Calculated properties

| crystal | symmetry | case | functional | remark | result |
|---|---|---|---|---|---|
| InAs (110) surface, otherwise clean | - | reaction CH3* → CH2* + H* (decomposition of an adsorbed fragment; the group's H moves to a surface As atom that is bonded to its site, and its C atom bonds to a surface In atom that is two bonds from its site) at two bonded surface atoms (In-CH3 and As-H), 1.57 nm² surface cell | ωB97M-V//r2SCAN+rVV10 | not checked against measurements | reaction energy (ΔE_rxn) 1.90 eV |
| a-In–Ga–Zn–O with cation ratio In:Ga:Zn = 3:2:1 | - | Ga atom (bonded to 5 O at 1.86 to 2.16 Å), sample 8, generated by quenching, no defect introduced | r²SCAN | such values missed their lab check; a learned potential made the glass | C_Q(⁷¹Ga) -17.7 MHz; quadrupole asymmetry parameter η 0.42 |
| Si diffusion along the Σ3(112)[1-10] symmetric tilt GB in fcc Ir | - | - | r²SCAN | this method missed its lab check; may depend on the cell's width | silicon interstitial or interstitialcy migration barrier in the [11-1] direction 3.22 eV |
| an O vacancy near the interface of SiO2 on the polar faces of GaN | - | 6.1 Å into the amorphous SiO2 from interface 1, the Ga face, (0001), of GaN against SiO2, total charge 0, reaction: Si-Si + a free H atom → Si• + H-Si, or a bridge of H | RPBE | one path at one site in one model; a doubtful saddle; no saddle lies above both ends; not checked against measurements | transition-state energy referenced to the bare neutral site and an isolated H atom 0.19 eV |
| atomic Si adsorbed on Ru/Si-terminated CsCl-type RuSi(110) precovered with 6.2 P per nm² | - | surface cell area 0.97 nm² | rev-vdW-DF2 | - | Bader net charge Q_ads 0.37 e; adsorbate-induced work function change -0.03 eV; highest harmonic vibrational frequency of the adsorbate 295 1/cm |
| alpha-quartz SiO2 | P3221 | C on O's site next to S on O's site, charge +1, spin 1/2, about C1 symmetry, nucleus: O with 2 Si at 1.58 to 1.63 Å, 3.98 Å from the atom with the most spin | HSE06 | - | l = 1 component of the spin population in the atom's PAW sphere 0.009 electrons |
| Si40O70 model of amorphous SiOₓ with x = 1.75 | - | reaction Si-Si + NH3 → Si-NH2 + H-Si of one molecule with one Si-Si bond, attack on Si bonded to 3 O and 1 Si at one representative 2.31 Å bond, displacing Si bonded to 3 O and 1 Si at 104°, 112° and 113° to the breaking bond | rev-vdW-DF2 on r2SCAN+rVV10 geometries | barely checked against measurements; the glass is a bond-switching model; other bonds change too; probably about 0.2 eV too low, to judge by coupled cluster on molecules; includes the molecule's move from another atom, where it may react more easily | barrier height from the molecule's lowest-energy configuration adjacent to the bond 2.82 eV |
| diamond cubic Si | No. 227 | substitutional Au atom neighboring Cr in an interstitial position (Au_Si–Cr_i), charge +1, spin 1, about C3v symmetry, nucleus: Si with 3 Si at 2.35 to 2.40 Å, 1 Au at 2.49 Å and 1 Cr at 2.72 Å, 2.72 Å from the atom with the most spin, mean of 3 alike | HSE06 | may be spin-contaminated | N↑ − N↓ in the atom's Voronoi cell -0.199 electrons; s-projected spin magnetization within the atom's PAW sphere -0.015 electrons; l = 1 component of the spin population in the atom's PAW sphere -0.082 electrons; integrated d spin density inside the atomic PAW sphere -0.002 electrons |
| the gas-phase ligand exchange NbH2Cl3 + BH3 → NbH3Cl2 + BH2Cl | - | - | ωB97X-D3(BJ) | - | reaction entropy ΔS_r (298 K, 1 bar) 6.5 J/(mol K); change in zero-point energy on reaction 1.5 kJ/mol |
| hydroxylated hexagonal La2O3(0001), with 10.0 OH per nm² | - | C atom (in C8H20N2OTa; bonded to 2 H, N and C; one of 2 alike) of the adsorbed product of the step O-Ta(NtBu)(NEt2)2* + H2O → O-Ta(NtBu)(NEt2)(OH)* + HNEt2 (earlier: Ta(NtBu)(NEt2)3 binds at O-H and loses NEt2 as HNEt2), coverage 0.83 per nm² | r2SCAN ΔSCF on r2SCAN+rVV10 geometries | not checked against measurements; one of several forms of this termination; the surface is metastable, as it has a lower form; the product may have lower forms; a little less sure, as it converged slowly | core-level C 1s binding-energy shift (relative to C bonded to 2 H, N and C in gaseous Ta(NtBu)(NEt2)3, a mean over 6 such atoms) -1.43 eV; final-state (screening) part of the C 1s shift (relative to C bonded to 2 H, N and C in gaseous Ta(NtBu)(NEt2)3, a mean over 6 such atoms) -0.70 eV |
| additional N atom in a-Ir45Ta55 | - | lowest-energy site, averaged over cells | r²SCAN | a learned potential made the glass | d_NN of N 2.10 Å; nearest-neighbour count of N 6 |
| bimolecular gas-phase exchange RuOF4 + GeH4 → RuH(O)F3 + GeH3F | - | - | ωB97M-V//ωB97X-D3(BJ) | not checked against measurements; a species has a lower, rearranged form | molar reaction enthalpy Δ_rH at T = 298 K -95.5 kJ/mol; free enthalpy of reaction Δ_rG at 100 °C and 1 bar -106.8 kJ/mol; free enthalpy of reaction Δ_rG at 200 °C and 1 bar -109.8 kJ/mol; free enthalpy of reaction Δ_rG at 300 °C and 1 bar -112.8 kJ/mol; free enthalpy of reaction Δ_rG at 400 °C and 1 bar -115.8 kJ/mol |
| bimolecular gas-phase exchange SiHF3 + AlH3 → SiH2F2 + AlH2F | - | - | transition-state theory with Eckart tunneling on PW6B95-D3(BJ)//ωB97X-D3(BJ) | not checked against measurements; overstated, as the saddle lies below the reactants | log₁₀ of the rate coefficient in cm³ molecule⁻¹ s⁻¹ at 100 °C in the high-pressure limit -12.7; log₁₀ of the rate coefficient in cm³ molecule⁻¹ s⁻¹ at 200 °C in the high-pressure limit -12.8; log₁₀ of the rate coefficient in cm³ molecule⁻¹ s⁻¹ at 300 °C in the high-pressure limit -12.9; log₁₀ of the rate coefficient in cm³ molecule⁻¹ s⁻¹ at 400 °C in the high-pressure limit -12.9 |
| pristine RuAl(110) | - | ordered monolayer of the carboxylic acid C3H6O2 (R-COOH → RCOO* + ½ H2, R = ethyl), Γ = 5.32 molecules nm⁻², 2/cell | BEEF-vdW on rev-vdW-DF2 geometries | not checked against measurements; r2SCAN+rVV10's magnetism here may be an artefact | reaction energy per molecule relative to the uncoated surface and gas-phase molecules (negative = favorable) -1.15 eV; work function of the bare surface 4.91 eV |
| bare tetragonal SrTiO3(001), TiO2-ended | - | ordered monolayer of the thiol C8H18S (R-SH → RS* + H*, R = octyl, H* on a surface anion), Γ = 3.3 molecules nm⁻², 1/cell | rev-vdW-DF2 | this kind of calculation missed its lab check; such tilts were far too large | off-normal tilt of the molecular chains 52 degrees |
| single Ag atom adsorbed at the B step edge (triangular microfacet) of Au(111) | - | - | RPBE | the same calculation in r2SCAN+rVV10 missed its lab check on metal adatoms | E_ads(step foot) relative to the gas-phase atom (negative = exothermic) -1.971 eV |
| amorphous Ga-Zn oxide (Ga:Zn = 2:1) | - | Zn atom (bonded to 4 O; 2.80 Å from the defect) at an O vacancy (charge +2; the missing O was bonded to 2 Ga and 2 Zn; nearest metals Ga at 2.2 Å, Zn at 2.4 Å, Ga at 2.4 Å, Zn at 2.7 Å and Zn at 2.8 Å) | r²SCAN | such values missed their lab check; a learned potential made the glass | C_Q(⁶⁷Zn) 19.5 MHz; quadrupole asymmetry parameter η 0.54 |
| reaction Rh(acac)(cod)* + H* → Rh(cod)* + Hacac* on Rh(211) | - | Hacac: acetylacetone (enol), acac: acetylacetonate, cod: 1,5-cyclooctadiene | optB88-vdW//rev-vdW-DF2 | the same calculation in rev-vdW-DF2 missed its lab check; a lower path, on which other bonds change too, may exist; the barrier may be far too high, as the path may not begin at the reactant's lowest pose; only an estimate, as no saddle converged | E_TS − E_IS, with the reactants adsorbed separately as the initial state 0.85 eV |
| aluminum-doped ZrO2 in the polar Pca2_1 phase, Al on 12.5% of cation sites with compensating V_O on 3.12% of O sites | - | one Zr28Al4O62 quasi-random supercell as a single-domain (001) film, equibiaxial strain of +2%, Voigt axes set with 1 on the long axis and 3 on the polarization vector counted from the fluorite structure | r2SCAN+rVV10 | not checked against measurements; the polar phase is strongly distorted; a more distorted form of the stress-free polar phase is lower | e33 -2.82 C m⁻²; e31 -1.94 C m⁻²; e32 -1.53 C m⁻²; e15 0.12 C m⁻²; e24 0.79 C m⁻² |
| the reaction Al(CH3O)Cl* → Al(CH3O)* + Cl* on Al-terminated D023-ZrAl3(110) | - | - | RPBE//rev-vdW-DF2 | - | energy barrier for the surface reaction from the adsorbed initial state 0.73 eV |
| freestanding Hf0.5Zr0.5O2 membrane with (001) faces and 4 cation layers, derived from the polar oIII polymorph (Pca2_1) | - | P_s along c, interleaved Hf and Zr atomic layers, double-sided H2O adsorption, 2 per side per 26 Å² cell | r2SCAN+rVV10 | not checked against measurements; it may have no barrier to the lower form; sensitive to the arrangement of H; only metastable | vacuum level offset ΔE_vac (positive polar face minus negative polar face) -0.57 eV |
| Nb2N | No. 162 | substitutional Rh impurity at the Nb site (Rh_Nb), chemical potentials bounded by the elemental phases or spontaneous vacancy formation, competing compounds not considered | optB86b-vdW on r2SCAN geometries | not checked against measurements | solution energy of Rh under Nb-rich conditions, relative to bulk Rh 2.13 eV; solution energy of Rh under N-rich conditions, relative to bulk Rh 0.55 eV |
| hexagonal GaN | - | substitutional S impurity at the N site neighboring a vacancy on the Ga sublattice (S_N–V_Ga), charge +1, spin 3/2, about C3v symmetry, nucleus: S with 3 Ga at 2.29 Å, part of the defect, 3.04 Å from the atom with the most spin | HSE06 | the ground state is unsure; the isotropic part lacks core polarization | sulfur-33 hyperfine interaction principal value closest to zero 23.2 MHz; sulfur-33 hyperfine interaction principal value of second-largest magnitude 23.2 MHz; sulfur-33 hyperfine interaction principal value of greatest magnitude 29.6 MHz |
| bixbyite In2O3 | Ia-3 | Os on In's site, charge +2, spin 3/2, on the In site with 6 O at a mean 2.18 Å, about S6 symmetry, nucleus: O with 4 In at 2.11 to 2.25 Å, 4.01 Å from the atom with the most spin, mean of 6 alike | HSE06 | - | ¹⁷O isotropic hyperfine coupling constant -0.62 MHz; axial component of the ¹⁷O hyperfine tensor, (A∥ − A_iso)/2 -0.25 MHz; oxygen-17 quadrupole coupling constant (QCC) 1.75 MHz; η 0.58; N↑ − N↓ in the atom's Voronoi cell 0.002 electrons; l = 1 component of the spin population in the atom's PAW sphere 0.002 electrons |
| gaseous CFBr3 | - | name: tribromofluoromethane | binary-encounter-Bethe (BEB) theory on G0W0 levels//ωB97X-D3(BJ) | this method missed its lab check | maximum total electron ionization cross section σ_max 14.8 Å² |
| reaction Ti(N(CH3)2)3Cp(g) + 13 AlH(CH3)2(g) → Al3Ti(s) + Al(CH3)2Cp(g) + 9 Al(CH3)3(g) + 3 HCN(g) + 19/2 H2(g) | - | - | r2SCAN+rVV10//rev-vdW-DF2 | this method missed its lab check, putting depositions too far uphill | reaction energy (electronic) 0.38 eV; Gibbs free energy change at 200 °C for gaseous reactants and products each at 1 bar -4.97 eV; Gibbs free energy change at 300 °C for gaseous reactants and products each at 1 bar -5.94 eV; Gibbs free energy change at 400 °C for gaseous reactants and products each at 1 bar -6.91 eV |
| amorphous In-Ga-Zn oxide (In:Ga:Zn = 1:3:2) | - | O atom (of those within 4 Å) whose 1s level changes most at an O vacancy holding one H (charge +1) | HSE06 ΔSCF on r2SCAN geometries | not checked against measurements; a learned potential made the glass; without the cell's charged background, about 0.2 eV higher per unit of positive charge; some sites include a lasting rearrangement of the glass | O 1s XPS binding-energy shift from the element's average in the defect-free film (mean over the 3 sites with a bonding environment of 1 In, 2 Ga and 1 Zn) 0.46 eV |
| transition state of the gas-phase silylation Co(tmeda)Cl2 + SiH2Cl2 → Co(SiHCl2)(tmeda)Cl + HCl | - | quartet path; tmeda: tetramethylethylenediamine | ωB97X-D3(BJ) | - | bond-forming H···Cl distance 1.63 Å; MBO(H···Cl) for the bond being formed 0.34 |
| monoclinic (P21/c) ZrO2 with La on 3.12% of the cation sites and H on 1.56% of the anion sites | - | stress-free, one quasi-random Zr31LaO63H cell | r2SCAN+rVV10 | - | beta angle of the monoclinic unit cell 98.8 degrees; unit-cell volume per cation site 35.30 Å³ |
| amorphous In-Ga-Zn oxide (In:Ga:Zn = 2:3:1) | - | Ga atom (bonded to 4 O; 2.34 Å from the defect) at interstitial H (charge -1; as H on metal; nearest metals In at 1.8 Å, Zn at 1.9 Å, Ga at 2.3 Å, In at 2.6 Å and In at 3.5 Å) | r²SCAN | such values missed their lab check; a learned potential made the glass; usually not the lowest form at this charge; includes a lasting rearrangement of the glass | C_Q(⁷¹Ga) 19.2 MHz; quadrupole asymmetry parameter η 0.51 |
| gas-phase conversion of WO2(NH2)Cl to WO2(NH2)2 via protonolysis by NH3 with release of HCl | - | - | transition-state theory with Eckart tunneling on PW6B95-D3(BJ)//ωB97X-D3(BJ) | the same calculation in ωB97M-V missed its lab check on rates | log₁₀ of the rate coefficient in cm³ molecule⁻¹ s⁻¹ at 100 °C in the high-pressure limit -22.2; log₁₀ of the rate coefficient in cm³ molecule⁻¹ s⁻¹ at 200 °C in the high-pressure limit -20.4; log₁₀ of the rate coefficient in cm³ molecule⁻¹ s⁻¹ at 300 °C in the high-pressure limit -19.1; log₁₀ of the rate coefficient in cm³ molecule⁻¹ s⁻¹ at 400 °C in the high-pressure limit -18.2 |
| Σ13 (510)[001] symmetric tilt grain boundary in C11b WSi2 | - | - | PBEsol + spin-orbit coupling + Landauer transport | the same calculation in r2SCAN missed its lab check on pure metals' clean boundaries; sensitive to the cell, as the crystal has few channels | specific resistance 8.46 fΩ m²; mean electron reflectivity 52.7 %; area-normalised Landauer conductance, G/A 0.06223 ×10¹⁵ S/m² |